First-principles data

S3Zn (No. 115) / PBE / formation energy: 0.01 eV/atom
ordered InP0.5As0.5 (No. 115), (001) in-plane biaxial strain of -3% / GFN1-xTB (tight binding) / energy relative to the unstrained cell: 10.03 meV/atom / mean in-plane stress, positive in tension: -1.994 GPa
AlLi2Rh (No. 216) / PBEsol / density of states within about 0.2 eV of the Fermi level: 0.328 states/eV per atom / mean Fermi velocity: 7.884 10⁵ m/s
ordered Ga0.5Al0.5N (No. 160) / PET-MAD-S 1.6 (machine-learned potential) / volume: 10.9 Å³/atom
GePt6Si2 (No. 157), (0001) in-plane biaxial strain of +0.75% / r2SCAN+rVV10 / volume: 15.1 Å³/atom
O5TaV (No. 10), (001) in-plane biaxial strain of +2% / PBEsol / lattice constant a: 5.531 Å / lattice constant b: 3.492 Å / lattice constant c: 11.71 Å / density: 4.581 g/cm³ / mean distance to the nearest neighbour: 1.787 Å / shortest distance from O to its first shell of neighbours: 1.659 Å
cinnabar-type mercury selenide / LDA / calculated band gap: 0.54 eV; vs experimental value: HgSe (F-43m): band gap = 0.0 eV (zero-gap material)
ordered Ga0.25Al0.75Sb (No. 25) / PET-MAD-S 1.6 (machine-learned potential) / volume: 28.0 Å³/atom